crystal; symmetry; system; functional; result
Nb2CS2; -; 2D slab, uniaxial strain εxx = +3%, x ∥ shortest lattice vector; DFT (PBEsol); work function 5.62 eV
Sb2Te2ClI; P3m1; -; PBE+D3(BJ); mean electron effective mass 0.19 electron masses
PbZrBa2O6; P4/mmm; -; DFT (PBEsol); "lattice constant a 4.242 Å; lattice constant c 8.440 Å; density 7.316 g/cm³; mean distance to the nearest neighbour 2.275 Å; shortest distance from O to its first shell of neighbours 2.061 Å; longest distance from O to its first shell of neighbours 2.159 Å"
PbLi3; Fm-3m; -; PET-OMAD-S (machine-learned potential); bulk modulus 26 GPa